CaH₄N₂ (space group #14) was studied in r2SCAN + SOC, where its r2SCAN gap with the coupling equals 3.21 eV.

Within r²SCAN, Y4Sc (space group I4/mmm) is found to have a plasma frequency of 2.73 eV, a rms Fermi velocity of 3.02 ×10⁵ m/s, a resistivity times mean free path of 21.1 ×10⁻¹⁶ Ω m², a lowest plasma frequency of 1.24 eV, a highest plasma frequency of 3.22 eV and a resistivity times mean free path along best axis of 15.1 ×10⁻¹⁶ Ω m².

BaRh₄S₈ (space group #12) was studied in r²SCAN, where its nearest neighbours (Rh–S) equals 2.28 Å and its nearest neighbours (Ba–S) equals 3.11 Å.

Within r²SCAN, Ga₂RuSc₄Zn (space group #166) is found to have a plasma frequency of 2.94 eV, a rms Fermi velocity of 3.65 ×10⁵ m/s, a resistivity times mean free path of 22.3 ×10⁻¹⁶ Ω m², a lowest plasma frequency of 2.85 eV, a highest plasma frequency of 2.98 eV and a resistivity times mean free path along best axis of 21.7 ×10⁻¹⁶ Ω m².

C₁₈H₂₀CoN₄O₆ (space group #2) was studied in r2SCAN+rVV10, where its mean Bader charge (N) equals -1.33 e, its mean Bader charge (H) equals 0.23 e, its mean Bader charge (Co) equals 1.41 e, its mean Bader charge (C) equals 0.39 e and its mean Bader charge (O) equals -1.27 e.

Within r2SCAN+U, SnV2(P2O7)2 (space group P1) is found to have an electron density of states mass of 12 m_e, an effective density of conduction states at 300 K of 1.1e+21 per cm³, a distance to the next conduction band of its spin of 0.02 eV, a distance to the conduction bottom of the other spin of 0.96 eV, a hole mass of 7.7 m_e and a hole density of states mass of 4.2 m_e.

NaTl2SbO6 (space group R3) was studied in r²SCAN, where its field gradient Vzz (Na) equals 0.36 ×10²¹ V/m², its field gradient's asymmetry (Na) equals 0.00, its quadrupole coupling size (Na) equals 0.906 MHz, its highest NQR line (Na) equals 0.453 MHz, its field gradient Vzz (Sb) equals 0.76 ×10²¹ V/m² and its field gradient's asymmetry (Sb) equals 0.00.

C₁₄H₁₄MnN₂O₅S₂ (space group #15) was studied in r2SCAN+rVV10 shifted to the HSE06 gap, where its refractive index at long wavelengths equals 1.76, its electronic permittivity equals 3.10, its refractive index at 589 nm equals 1.80, its birefringence at long wavelengths equals 0.308, its birefringence at 589 nm equals 0.351 and its Abbe number equals 28.

Within r²SCAN, MoNb₃Ta₄ (space group #123) is found to have a shear modulus of 50.2 GPa, a Young's modulus of 139 GPa, a Poisson ratio of 0.38, a density of 12.9 g/cm³, a hydrostatic bulk modulus of 199 GPa and a universal anisotropy index of 0.27.

La₂PdSn₆ (space group #38) was studied in r²SCAN, where its states at Fermi level with spin-orbit coupling equals 0.28 per eV per atom.

Within r²SCAN, InPt₅ (space group #12) is found to have a mean Bader basin volume (Pt) of 16.6 Å³ and a mean Bader basin volume (In) of 12.7 Å³.

MgO₁₆Ti₃V₅ (space group #1) was studied in r2SCAN+U, where its mean Bader basin volume (Mg) equals 4.5 Å³, its mean Bader basin volume (Ti) equals 7.0 Å³, its mean Bader basin volume (V) equals 7.5 Å³ and its mean Bader basin volume (O) equals 13.2 Å³.

Within r²SCAN, FeRhS₄ (space group #14) is found to have a field gradient Vzz (Fe) of -2.62 ×10²¹ V/m², a field gradient's asymmetry (Fe) of 0.06, a field gradient Vzz (Rh) of -2.67 ×10²¹ V/m² and a field gradient's asymmetry (Rh) of 0.06.

Within r²SCAN, F₈HfLi₂Pb (space group #82) is found to have a distance to the next valence band of 1.29 eV.

Within r²SCAN, ZrNbTc2 (space group P4/mmm) is found to have a states at the Fermi level of 0.69 per eV per atom.

BaCs₅P₄Ta (space group #9) was studied in r2SCAN+rVV10, where its volume equals 38 Å³/atom.

Within r²SCAN, FeMo₂Ni₃ (space group #194) is found to have a width of hyperbolic range of 0.00 eV and a mean interband ε2 from 800 to 2500 nm of 56.

Within r²SCAN, Au₄GaMg₅ (space group #123) is found to have an absorption of a small sphere in water (400 to 700 nm) of 8.2 μm²/μm³ and an absorption of a small sphere in water (700 to 1350 nm) of 1.5 μm²/μm³.

AgF₅Zn₂ (space group #63) was studied in r²SCAN, where its bulk modulus equals 75 GPa.

Al₂HfSc (space group #65) was studied in r²SCAN, where its bulk modulus equals 98 GPa.

MnO₇SnSr₃ (space group #107) was studied in HSE, where its sizes of the largest moments within atomic spheres (Mn) equals 2.61 μB.

Within r²SCAN, ZrRh7 (space group Fm-3m) (remark: metallic, and in good metals electrons carry most of the heat) is found to have a bulk over shear modulus of 1.85, a longitudinal sound speed of 6.10 km/s, a transverse sound speed of 3.42 km/s, a mean sound speed of 3.80 km/s, a Debye temperature of 465 K and a minimum lattice thermal conductivity of 1.2 W/(m K).

LaO₇Si₂Ti (space group #5) was studied in r2SCAN+U, where its mean Bader charge (La) equals 2.23 e, its mean Bader charge (Ti) equals 2.13 e, its mean Bader charge (Si) equals 3.32 e and its mean Bader charge (O) equals -1.57 e.

LaSe2F (space group Cm) was studied in r2SCAN + SOC, where its valence spin splitting equals 0.00 meV, its valence spin splitting coefficient α equals 0.08 eV Å, its conduction spin splitting equals 5 meV and its conduction spin splitting coefficient α equals 0.17 eV Å.

liberite (BeLi₂O₄Si) was studied in r²SCAN, where its bulk over shear modulus equals 1.46, its longitudinal sound speed equals 9.02 km/s, its transverse sound speed equals 5.40 km/s, its mean sound speed equals 5.97 km/s, its Debye temperature equals 862 K and its minimum lattice thermal conductivity equals 2.6 W/(m K).

Within r²SCAN, CuMn₄N₂Zn (space group #38) is found to have a field gradient Vzz (Cu) of 2.09 ×10²¹ V/m², a field gradient's asymmetry (Cu) of 0.44, a quadrupole coupling size (Cu) of 11.1 MHz, a highest NQR line (Cu) of 5.75 MHz, a field gradient Vzz (Zn) of -4.97 ×10²¹ V/m² and a field gradient's asymmetry (Zn) of 0.04.

Bi₅LaO₉ (space group #8) was studied in r²SCAN, where its mean Bader basin volume (La) equals 18.1 Å³, its mean Bader basin volume (Bi) equals 21.2 Å³ and its mean Bader basin volume (O) equals 14.7 Å³.

Ca₂MoN₃ (space group #15) was studied in r²SCAN, where its states at the Fermi level per eV per atom of its element (Ca 3d) equals 0.12, its states at the Fermi level per eV per atom of its element (Mo 4d) equals 0.58 and its states at the Fermi level per eV per atom of its element (N 2p) equals 0.15.

Within r²SCAN, Ga₂Ir₂RhSnY₃ (space group #38) is found to have a wavelength (dip in reflectance) of 590 nm and a reflectance (dip in reflectance) of 42 %.

Ag₂S₄SbSn (space group #31) was studied in r2SCAN+rVV10, where its electrons per atom (filled shells, Ag 4d) equals 9.8, its band centre from the Fermi level (filled shells, Ag 4d) equals -3.48 eV, its electrons per atom (filled shells, Sn 5s) equals 1.7, its band centre from the Fermi level (filled shells, Sn 5s) equals -6.17 eV, its electrons per atom (filled shells, Sn 5p) equals 1.8 and its electrons per atom (filled shells, Sb 5s) equals 1.8.

Within r²SCAN, NiSc₂Si (space group #11) (remark: metallic, and in good metals electrons carry most of the heat) is found to have a bulk over shear modulus of 1.79, a longitudinal sound speed of 6.47 km/s, a transverse sound speed of 3.66 km/s, a mean sound speed of 4.07 km/s, a Debye temperature of 467 K and a minimum lattice thermal conductivity of 1.1 W/(m K).

CdNaS₃Sb (space group #15) was studied in r²SCAN, where its hole mass (at 16° from the normal to the bc plane) equals 1.2 m_e, its hole mass (along b) equals 1.6 m_e and its hole mass (at 16° from c) equals 2.0 m_e.